Simulation summary

Cu2HgSnSSe3 (No. 8), Cl atom occupying a Se lattice site (Cl(Se)) (site 1 of 2), 1 of 12 replaced; GGA-PBEsol; substitution energy E_sub 0.1 eV